- TiNb2Al2 (space group P4/mbm), Hf substituting for Ti, 1 in 6: DFT (LDA) (remark: doubtful: it includes the strain energy of another functional's geometry) ΔE_sub -0.2 eV
- Ni3Ti-type TiPd3, iron replacing titanium (Fe(Ti)) (site 2 of 2), 1 in every 12 substituted: DFT (r2SCAN) ΔE_sub 1.7 eV
- Mn5NiS8 (space group I-4m2), cobalt replacing manganese (Co(Mn)) (6-fold site), 1 in every 10 substituted: SevenNet-l3i5 (machine-learned potential) ΔE_sub 0.4 eV
- MnCuGa (space group P63/mmc), silver replacing copper (Ag(Cu)), 1 in every 12 substituted: PET-OMat-S (machine-learned potential) ΔE_sub 0.7 eV
- Zr2Pd9Ga (space group P4/mmm), tantalum replacing zirconium (Ta(Zr)), 1 in every 4 substituted: r²SCAN+SOC (remark: doubtful: it includes the strain energy of another functional's geometry) ΔE_sub 1.4 eV
- Nb5Se4 (space group I4/m), As substituting for Nb (12-fold site), 1 in 15: DFT-PBEsol (remark: doubtful: it relaxed to a cell whose proportions differ from the given one's by over 8%) ΔE_sub 0.9 eV
- ZrTi5NbN7 (space group Cm), phosphorus replacing nitrogen (P(N)) (site 1 of 7), 1 in every 21 substituted: DFT-PBEsol ΔE_sub 3.6 eV
- La2Co5B4 (space group Fmmm), rhodium replacing cobalt (Rh(Co)) (site 2 of 3), 1 in every 15 substituted: hybrid DFT (HSE06) ΔE_sub -1.2 eV
- BeZnSe2 (space group P-4m2), iodine replacing selenium (I(Se)), 1 in every 16 substituted: SOGGA (remark: doubtful: it includes the strain energy of another functional's geometry) ΔE_sub 2.4 eV
- RbScGeBr6 (space group P312), In substituting for Sc, 1 in 6: DFT (r2SCAN) ΔE_sub 3.9 eV
- Cd2Hg2SSe3 (space group R3m), tellurium replacing selenium (Te(Se)) (next to 3 Cd and 1 Hg), 1 in every 12 substituted: optB88-vdW (remark: doubtful: it includes the strain energy of another functional's geometry) ΔE_sub 0.6 eV
- LiGaPb2O6 (space group P-31m), vanadium replacing lead, 1 in every 6 substituted: DFT (r2SCAN) (remark: doubtful: it includes the strain energy of another functional's geometry) ΔE_sub -4.7 eV
- ZrPtIn (space group F-43m), cobalt replacing platinum (Co(Pt)), 1 in every 8 substituted: DFT (r2SCAN) ΔE_sub 2.3 eV
- Pt4Cu2Al9 (space group P3m1), indium replacing aluminum (In(Al)) (site 6 of 9), 1 in every 27 substituted: r²SCAN+SOC (remark: doubtful: it includes the strain energy of another functional's geometry) ΔE_sub 0.8 eV
- Cs2RbGaF6 (space group Fm-3m), O substituting for F, 1 in 18: DFT-PBEsol ΔE_sub 4.1 eV
- CuAuSn (space group I4/mmm), palladium replacing copper (Pd(Cu)), 1 in every 10 substituted: OFR2 (remark: doubtful: it includes the strain energy of another functional's geometry) ΔE_sub -0.6 eV
- rock-salt gallium nitride, sodium replacing gallium (Na(Ga)), 1 in every 27 substituted: DFT (r2SCAN) ΔE_sub 2.2 eV
- LaYPdCu (space group F-43m), lithium replacing copper (Li(Cu)), 1 in every 8 substituted: DFT (r2SCAN) ΔE_sub 0.3 eV
- A15 Nb3Pt (space group Pm-3n), ruthenium replacing niobium (Ru(Nb)), 1 in every 24 substituted: MACE-MPA-0 (machine-learned potential) ΔE_sub 0.2 eV
- Pd6Cu2B (space group Fm-3m), Li substituting for Pd, 1 in 24: DFT-PBEsol (remark: doubtful) ΔE_sub -0.4 eV
- Zn4SSeTe2 (space group R3m), Al substituting for Zn (next to 3 S and 1 Te), 1 in 16: DFT (LDA) (remark: doubtful: it includes the strain energy of another functional's geometry) ΔE_sub 0.7 eV
- La2MoO6 (space group I41/acd), S substituting for O (4-fold site), 1 in 24: DFT (LDA) (remark: doubtful: it includes the strain energy of another functional's geometry) ΔE_sub 4.7 eV
- CsScS2 (space group R3m), nitrogen replacing sulfur (N(S)) (site 2 of 2), 1 in every 14 substituted: MACE-MPA-0 (machine-learned potential) ΔE_sub 2.4 eV
- V5BGe3 (space group P63/mcm), titanium replacing vanadium (Ti(V)) (8-fold site), 1 in every 20 substituted: SCAN+rVV10 (remark: doubtful: it includes the strain energy of another functional's geometry) ΔE_sub -0.3 eV